First-principles data

r2SCAN+rVV10 predicts that a self-trapped electron in Sc2TeS2 (Immm) (remark: no self-trapped carrier was found) has a self-trapping energy EST of 0.00 eV.

r2SCAN with HSE06 band edges predicts that interstitial F in monoclinic F13Hf2Na5 (C2/m) (remark: further charges may be stable) has a (0/-) acceptor level above the valence band of 3.52 eV and a (0/-) acceptor level below the conduction band of 5.51 eV.

r2SCAN+rVV10 gives hexagonal AgAuBa2P2 (0001) (P-6m2) (top layer half a layer of Ba, then AgP) a work function φ of 1.6 eV.

r2SCAN+rVV10 predicts that monoclinic BaSb3 (110) (C2/m) (top layer Sb, then Ba) has a mean of the two principal surface stresses (tension positive) of 0.1 N/m.

r2SCAN meta-GGA gives rhombohedral octalithium plumbate (2-1-16) (R-3) (top layer O, then Li3O2) a vertical relaxation of surface oxygen (negative towards the centre of the slab) of -0.25 Å.

r2SCAN meta-GGA predicts that a Si-on-Ge substitution neighboring a N-on-O substitution in hexagonal germania (remark: the host may rearrange around N_O–Si_Ge(+2)) has a (2+/+) double donor level above the valence band of 0.10 eV.

HSE06 hybrid DFT gives a H interstitial defect neighboring a C-on-Si substitution in alpha-quartz silicon dioxide a total magnetization for charge state q = +1 of 0 μB and a total magnetization for charge state q = -1 of 0 μB.

r2SCAN+rVV10 gives the (131) surface of Sr5CaSe6 (C2/m) (ending in Sr5CaSe6 over Sr5CaSe6) a mean of the two principal surface stresses (tension positive) of 0.8 N/m.